Simulation summary

Q: What does r²SCAN give for CdBeSe2 (Pmc21, No. 26)?
A: The ωLO,max is 537 cm-1.

Q: What does r²SCAN give for CuAlSeS (I212121, No. 24)?
A: The ωLO,max is 454 cm-1.

Task: estimate the r2SCAN+U and HSE06 result for GdMnGe2O7 (Cmme, No. 67).
Answer: ωLO,max 862 cm-1

Task: estimate the r²SCAN result for DyWO4Cl (C2/m, No. 12).
Answer: ωLO,max 1008 cm-1

Q: What does r²SCAN give for zircon-type LuVO4 (I41/amd)?
A: The ωLO,max is 972 cm-1.

Q: What does r²SCAN give for Bi(TeO3)F (Pca21, No. 29)?
A: The ωLO,max is 767 cm-1.

Q: What does r²SCAN give for Mg3ZnS4 (P-43m, No. 215)?
A: The ωLO,max is 423 cm-1.

Task: estimate the r2SCAN and r2SCAN+rVV10 result for C8HCsN4O2 (P-1).
Answer: ωLO,max 3205 cm-1